DFT results

| crystal | system | theory | Si-F distance at the transition state (a bond that the reaction forms) [Å] | O-H distance at the transition state (a bond that the reaction forms) [Å] | F-H distance at the transition state (a bond that the reaction breaks) [Å] | Si-O distance at the transition state (a bond that the reaction breaks) [Å] | lower bound on the transition state's imaginary frequency [cm-1] |
|---|---|---|---|---|---|---|---|
| low-cristobalite SiO2(101) carrying 4.9 single silanol (≡Si–OH) sites per nm² | etch step (*O)SiF(CH3)2 + HF(g) → *OH + SiF2(CH3)2(g) (HF breaking the last Si-O back bond), 1.63 nm² cell | r2SCAN+rVV10 | 1.92 | 1.11 | 1.27 | 1.79 | 535 |